DFT results

| compound | system | functional | silicon-chlorine distance in the activated complex (bond being broken) [angstrom] | TS imaginary mode frequency with a frozen slab (absolute value) [cm-1] | q_Bader(ads) at the TS [e] | change in forward activation energy on including zero-point energy [eV] |
|---|---|---|---|---|---|---|
| the reaction SiCl3N(C(CH3)(NCH(CH3)2))(CH(CH3)2)* → SiCl2N(C(CH3)(NCH(CH3)2))(CH(CH3)2)* + Cl* on Co/Si-terminated CoSi2(110) | - | rev-vdW-DF2 | 2.31 | 1 | -0.39 | -0.03 |
| the reaction SiCl4* → SiCl3* + Cl* on Si-terminated Mo3Si(110) precovered with 8.9 Si per nm² | 1.35 nm² cell | rev-vdW-DF2 | 2.19 | 78 | -0.36 | -0.03 |